When yttrium monotelluride [P4/nmm] (lattice parameters set to ScTe values) is calculated with r2SCAN meta-GGA, the mean distance to the nearest neighbour is 2.947 Å and the mean distance from the Y site to its 10 nearest neighbours is 3.271 Å. We ran r2SCAN meta-GGA on V₅Ru [Cmmm] ((100) biaxial strain, ε∥ = +1.5%, ε⊥ = 0) and found that its mean distance to the nearest neighbour is 2.584 Å, its shortest distance from V to its first shell of neighbours is 2.582 Å and its longest distance from V to its first shell of neighbours is 3.058 Å. When InB₄NAs₄ [R3m] ((101̄0) biaxial strain, ε∥ = +2.4%, ε⊥ = 0) is calculated with r2SCAN meta-GGA, the mean distance to the nearest neighbour is 1.996 Å, the shortest distance from B to its first shell of neighbours is 1.554 Å and the longest distance from B to its first shell of neighbours is 2.124 Å. We ran r2SCAN meta-GGA on indium antimonide-I (under uniaxial strain of +2% in the [110] direction, other dimensions fixed) and found that its mean distance to the nearest neighbour is 2.851 Å, its shortest distance from In to its first shell of neighbours is 2.851 Å and its longest distance from In to its first shell of neighbours is 2.865 Å. When L11 PtCu [R3̄m] ((112̄0) biaxial strain, ε∥ = +4.5%, ε⊥ = 0) is calculated with r2SCAN meta-GGA, the mean distance to the nearest neighbour is 2.716 Å, the shortest distance from Cu to its first shell of neighbours is 2.716 Å and the longest distance from Cu to its first shell of neighbours is 2.808 Å. We ran r2SCAN meta-GGA on BaCa₂PAs [P4mm] (lattice parameters set to BaCa₂PSb values) and found that its mean distance to the nearest neighbour is 2.906 Å and its mean distance from the As site to its 4 nearest neighbours is 3.091 Å. When Ca₂SSe [R3m] (lattice parameters set to Sr₂SSe values) is calculated with HSE06 hybrid DFT, the mean distance to the nearest neighbour is 3.054 Å and the mean distance from the Ca site to its 6 nearest neighbours is 3.089 Å. When MgZnO₂ [Pmmn] ((100) biaxial strain, ε∥ = +1.5%, ε⊥ = 0) is calculated with r2SCAN meta-GGA, the mean distance to the nearest neighbour is 2.121 Å, the shortest distance from O to its first shell of neighbours is 2.112 Å and the longest distance from O to its first shell of neighbours is 2.164 Å.